First-principles data

C5H6N2NiO6 in P-1 was studied in r²SCAN+U+rVV10, where its μ_0M equals 0.13 T.

Within r²SCAN shifted to the HSE06 gap + SOC, tetragonal Cs3Pb2F7 (cesium lead fluoride) in I4/mmm, #139 is found to have a long-wavelength index of refraction of 1.67, a clamped-ion dielectric permittivity ε(∞) of 2.80, a refractive index n (λ = 589 nm) of 1.72, a Δn (long-wavelength limit) of 0.009, a double refraction for 589 nm light of 0.017 and an Abbe coefficient of 20.

monoclinic SrSi7N10 in Pc, #7 was studied in r²SCAN, where its density-of-states mass of conduction electrons equals 0.48 m0, its effective density of states for electrons at T = 300 K equals 8.2e+18 cm⁻³, its energy difference between the first and second conduction bands equals 0.25 eV, its m_h* equals 2.6 m0, its m_h* (DOS) equals 3.3 m0 and its valence-band effective DOS at 300 K equals 1.5e+20 cm⁻³.

tetragonal intermetallic YZr2Co2 in I4/mmm, #139 was studied in r²SCAN, where its volume equals 19.6 Å³/atom.

tetragonal Cs2PtO2 (cesium platinum oxide) in I4/mmm, #139 was studied in HSE06, where its largest sphere-integrated Pt moment magnitude equals 0.74 Bohr magnetons and its largest sphere-integrated O moment magnitude equals 0.44 Bohr magnetons.

Within r²SCAN+U, rhombohedral MnFeTi(PO4)3 in R3c, #161 is found to have an electron m* (∥ c) of 27 m0.

Within r²SCAN+rVV10 shifted to the HSE06 gap, SrErInCl6 in P-31c (remark: 4f levels left out) is found to have a direct absorption onset at α = 1 μm⁻¹ of 4.65 eV, a calculated excess of the optical onset over the energy gap of 0.11 eV, a direct absorption onset at α = 10 μm⁻¹ of 4.89 eV, an absorption coefficient at 589 nm from direct transitions of 0.00 per μm and an ideal solar cell efficiency for a 0.5 μm thick absorber with direct absorption only of 0.0 %.

Within r²SCAN+rVV10, tetragonal TlCm5Se8 in I-4, #82 is found to have an average atomic basin volume of thallium from Bader analysis of 24.7 Å³, an average Bader volume of Cm of 20.0 Å³ and an average atomic basin volume of selenium from Bader analysis of 28.3 Å³.

orthorhombic BaAg2O3 (barium silver oxide) in Pmmn, #59 was studied in r²SCAN, where its ω_p equals 3.72 eV, its rms electron group velocity at E_F equals 6.03 ×10⁵ m/s, its resistivity–mean free path product (ρλ) equals 22.4 ×10⁻¹⁶ Ω m², its minimum unscreened plasma frequency equals 0.29 eV, its ħω_p (max) equals 6.40 eV and its ρλ product along the best axis equals 7.60 ×10⁻¹⁶ Ω m².

Within r²SCAN+rVV10, triclinic C8H12Cl2N4Zn in P-1, #2 is found to have a principal component of the electric field gradient at the zinc site of 5.12 ×10²¹ V/m², an asymmetry parameter of the electric field gradient at Zn of 0.34, a magnitude of the Zn quadrupole coupling constant of 15.1 MHz and a highest nuclear quadrupole resonance frequency of zinc of 4.44 MHz.

Within r²SCAN+rVV10, monoclinic Tm(NO3)3 (thulium trinitrate) in P21/c, #14 is found to have an electron effective mass parallel to the layers of 2.9 m0, a density-of-states mass of conduction electrons of 3.9 m0, an effective density of states for electrons at T = 300 K of 1.9e+20 cm⁻³, an energy difference between the first and second conduction bands of 0.06 eV, a m_h* of 10 m0 and an in-plane hole effective mass m*_h,∥ of 8.0 m0.

Within r²SCAN, hexagonal Pm(OH)3 in P63/m, #176 is found to have a volume of 9.3 Å³/atom.

Within r²SCAN, orthorhombic GdMoB4 (gadolinium molybdenum boride) in Pbam, #55 is found to have a 5d orbital population per Gd atom (occupied states) of 2.0, a VBM-referenced center of mass of the occupied Gd 5d partial DOS of -3.78 eV, a 4f orbital population per Gd atom (occupied states) of 7.1, a VBM-referenced center of mass of the occupied Gd 4f partial DOS of -4.51 eV, a 4d orbital population per Mo atom (occupied states) of 5.0 and a VBM-referenced center of mass of the occupied Mo 4d partial DOS of -3.18 eV.

Within r²SCAN+U shifted to the HSE06 gap, tetragonal MnTiMoO6 (manganese titanium molybdenum oxide) in P42nm, #102 is found to have a calculated excess of the optical onset over the energy gap of 0.19 eV, a direct absorption onset at α = 10 μm⁻¹ of 1.77 eV, an absorption coefficient at 589 nm from direct transitions of 25 per μm and an ideal solar cell efficiency for a 0.5 μm thick absorber with direct absorption only of 27.2 %.

Within r²SCAN, tetragonal Fe4CoPtSi2 (iron cobalt platinum silicide) in P-4m2, #115 is found to have a real relative permittivity (n² − k²) at 633 nm of -4.5 and an imaginary permittivity ε″ at 633 nm of 22.

Within r²SCAN, pyrochlore praseodymium stannate is found to have a modulus of elasticity in shear of 92.1 GPa, a Young's modulus of 236 GPa, a Poisson's ratio ν of 0.28, a calculated density of 6.90 g/cm^3, a modulus of hydrostatic compression of 178 GPa and an A^U of 0.01.

Within r²SCAN, Fr2RbSiF7 in Cmmm is found to have an average net Bader charge per Fr atom of 0.94 e, an average net Bader charge per Rb atom of 0.92 e, an average net Bader charge per Si atom of 3.41 e and an average net Bader charge per F atom of -0.89 e.

cubic intermetallic HfRh2Zn in Fm-3m, #225 was studied in r²SCAN, where its d_NN(Hf–Rh) equals 2.70 Å and its d_NN(Rh–Zn) equals 2.70 Å.

La2Ta2O7F2 in C2/m was studied in r²SCAN shifted to the HSE06 gap, where its long-wavelength index of refraction equals 1.96, its clamped-ion dielectric permittivity ε(∞) equals 3.84, its refractive index n (λ = 589 nm) equals 2.00, its Δn (long-wavelength limit) equals 0.062, its double refraction for 589 nm light equals 0.072 and its Abbe coefficient equals 35.

YAgSn in P63mc was studied in r²SCAN, where its N_4d(E_F) of Y in states/(eV·Y atom) equals 0.24, its N_4d(E_F) of Ag in states/(eV·Ag atom) equals 0.024, its N_5s(E_F) of Sn in states/(eV·Sn atom) equals 0.003 and its N_5p(E_F) of Sn in states/(eV·Sn atom) equals 0.071.

Within r²SCAN, monoclinic intermetallic La4RuAg in C2/c, #15 is found to have a principal component of the electric field gradient at the ruthenium site of -8.83 ×10²¹ V/m², an asymmetry parameter of the electric field gradient at Ru of 0.54, a magnitude of the Ru quadrupole coupling constant of 98.2 MHz, a highest nuclear quadrupole resonance frequency of ruthenium of 28.0 MHz, a principal component of the electric field gradient at the silver site of -2.15 ×10²¹ V/m² and an asymmetry parameter of the electric field gradient at Ag of 0.92.

rhombohedral intermetallic La2NiRh3 in R-3m, #166 was studied in r²SCAN, where its 4d orbital population per Rh atom (occupied states) equals 8.3 and its Rh 4d-band center vs. E_F (occupied states) equals -2.44 eV.

Zr2Se2S in C2/m was studied in r²SCAN, where its ω_p equals 3.76 eV, its rms electron group velocity at E_F equals 4.87 ×10⁵ m/s, its resistivity–mean free path product (ρλ) equals 18.2 ×10⁻¹⁶ Ω m², its minimum unscreened plasma frequency equals 2.94 eV, its ħω_p (max) equals 4.14 eV and its ρλ product along the best axis equals 16.0 ×10⁻¹⁶ Ω m².

Within r²SCAN+rVV10, PaBr2Cl in Imm2 is found to have an electron effective mass along a of 0.80 m0, an electron m* (∥ c) of 19 m0 and an electron effective mass along b of 20 m0.

trigonal FrSb(PO4)2 in P-3, #147 was studied in r²SCAN, where its effective hole mass parallel to the ab plane equals 7.3 m0 and its hole effective mass along the c axis equals 2.3 m0.

tetragonal intermetallic La2Pt4CuGa3 in P-4m2, #115 was studied in r²SCAN, where its real relative permittivity (n² − k²) at 633 nm equals -6.5 and its imaginary permittivity ε″ at 633 nm equals 16.

tetragonal intermetallic La7Pt2Ag in P4/mbm, #127 was studied in r²SCAN, where its formation energy per atom equals -0.62 eV/atom.

Within r²SCAN, hexagonal Ti4AuC2P in P-6m2, #187 is found to have an elastic modulus c11 of 290 GPa, an elastic modulus c12 of 112 GPa, an elastic modulus c13 of 127 GPa, an elastic modulus c33 of 308 GPa and an elastic modulus c44 of 73.6 GPa.

orthorhombic MnBr2Cl in Pnna, #52 was studied in r²SCAN+U+rVV10, where its volume equals 25.4 Å³/atom.

MnTaTe4 in C2/m was studied in r²SCAN+rVV10, where its g(E_F) equals 0.37 per eV per atom.

monoclinic C12H16N2O4 in P21/c, #14 was studied in r²SCAN+rVV10 shifted to the HSE06 gap, where its refractive index at 589 nm in a direction 46° from the a axis equals 1.55, its refractive index n_b at 589 nm equals 1.83 and its index of refraction at 589 nm for light polarized 36° from the c-axis equals 1.90.

orthorhombic BaHfSe3 (barium hafnium selenide) in C2221, #20 was studied in r²SCAN+rVV10, where its ε_2^inter(3 eV) equals 7.6 and its ε_2^inter(5 eV) equals 9.3.